1. PdNi2 (P-3m1): PET-OMat-S (machine-learned potential) shear modulus (Hill average) 76.79 GPa, Young's modulus (Hill average) 202.6 GPa, elastic constant C11 303.2 GPa, elastic constant C12 139.2 GPa, elastic constant C13 115.9 GPa, elastic constant C33 332.9 GPa
2. cubic cesium hexafluorogermanate (Fm3̄m): PET-MAD-S 1.6 (machine-learned potential) shear modulus (Hill average) 9.56 GPa, Young's modulus (Hill average) 24.47 GPa, elastic constant C11 30.67 GPa, elastic constant C12 12.45 GPa, elastic constant C44 9.87 GPa, Poisson's ratio (Hill average) 0.280